Calculated properties

1. In4GeSb2S (space group I-42m): HSE06 calculated smallest direct gap 0.251 eV
2. ZnHgCd2Te4 (space group Pmm2): PBEsol calculated smallest direct gap 0.309 eV
3. In2Ba3O6 (space group I4/mmm), +2% (110) biaxial strain, out-of-plane dimension fixed: r2SCAN+D3(BJ)-ATM calculated smallest direct gap 1.768 eV
4. ZnPtNbLi (space group F-43m): evGW0@PBEsol calculated smallest direct gap 1.351 eV
5. Y2C3N6 (space group C2/m), +2.4% (001) biaxial strain: PBEsol calculated smallest direct gap 2.599 eV
6. BiInTe2 (space group R3m): RS-DDH calculated smallest direct gap 0.640 eV
7. ZnMg4Se5 (space group R3m): AM05 calculated smallest direct gap 1.944 eV
8. HgRbF (space group P4/nmm): r²SCAN calculated smallest direct gap 2.233 eV